Calculations on Y7Ru2Te2 (Imm2) with r²SCAN yield a mean Y Bader volume of 19.6 Å3, a mean Ru Bader volume of 39.5 Å3 and a mean Te Bader volume of 40.4 Å3.
With r2SCAN+U, we obtain for CoMn₂(PO₄)₃ (#2) a volume of 11.7 Å³/atom.